Compound & Case & Functional & Remark & Position of the +2/+1 charge transition level relative to the valence-band maximum of 4H-SiC [eV] & Position of the +1/0 charge transition level relative to the valence-band maximum of 4H-SiC [eV] \\
\hline
a C vacancy near the interface of SiO2 on the polar faces of 4H-SiC (model 3) & 1.2 Å into the 4H-SiC from interface 1, the Si face, (0001), of 4H-SiC against SiO2, at a site bonded to 4 Si & r²SCAN & one site in one model; a metastable level in HSE06; the defect moves or rebonds away from this site; the same calculation in HSE06 missed its lab check & 1.06 & 0.85 \\